First-principles data

Formula  Space group  Case  Functional  Result
GaZn2AgSe4  I-42m, no. 121  -  r2SCAN+rVV10  area fraction of {001} facets in the Wulff shape 2.9 %
hübnerite (manganese tungstate)  -  (010) surface  r2SCAN+U  cation-site H2O adsorption energy -0.82 eV; cation-site NH3 adsorption energy -0.98 eV; cation-site adsorption energy of H2O relative to that of NH3 0.16 eV